Calculated properties

compound  space group  method  result
tetragonal SiS2  I-42d  DFT-r2SCAN  powder d$_{eff}$ 9.47 pm/V; maximum SHG coefficient d for parallel pump and harmonic polarizations 12.9 pm/V; Miller's ratio 0.166 pm/V
beta1-PdZn  -  DFT-r2SCAN  pressure dependence ∂ν$_{i}$/∂P of the highest-frequency vibration 3.4 cm-1/GPa; mode Grüneisen parameter of the highest-frequency phonon 2.62; minimum of −∂ln ω$_{i}$/∂ln V over modes with ω$_{i}$ ≥ 50 cm-1 2.61; bulk modulus (K) 160 GPa